Q: What does DLPNO-CCSD(T)/CBS//B3LYP-D4 plus ωB97M-V/SMD solvation give for F⁻ attack on SiH(SiH3)2–H (molecular model of silicon) in water with rupture of the Si–H bond (no explicit water beyond the model, etchant concentration 1 mol·L⁻¹, associative mechanism) (remark: this method missed its lab check; no saddle was found, so a constrained structure stands in for it; with so few waters the separated reactants lie too high, so the etchant seems too reactive)?
A: The ΔG of TS1 for Si-F bond formation at 25 °C with respect to the separate reactants is 6.9 kJ/mol.

Task: estimate the LC-ωPBE-D3(BJ)/SMD//B3LYP-D4 result for the aqueous cleavage of the Si-O bond of SiH3-OH by acid hydrolysis with H3O⁺ (3 further explicit waters, etchant at 1 mol/L, associative path) (remark: this method missed its lab check; in ωB97M-V/SMD it lies below a neighboring minimum, so is no barrier from that side; probably too high, as the hydronium must stay beside the bond).
Answer: Gibbs free energy of the first transition state (Si-O bond formation and H transfer) relative to the separated reactants at 25 °C 37.8 kJ/mol and Gibbs free energy ΔG at 25 °C of the second transition state, in which the Si–O bond breaks and H is transferred, referenced to infinitely separated reactants 45.9 kJ/mol

Task: estimate the ωB97M-V/SMD//B3LYP-D4 result for F⁻ attack on SiH(SiH3)F–H (molecular model of silicon) in water with rupture of the Si–H bond (explicit solvation by 3 further H2O, 1 mol dm⁻³ etchant, by an associative mechanism) (remark: this method missed its lab check; no saddle was found, so a constrained structure stands in for it).
Answer: ΔG of TS1 for Si-F bond formation at 25 °C with respect to the separate reactants 30.3 kJ/mol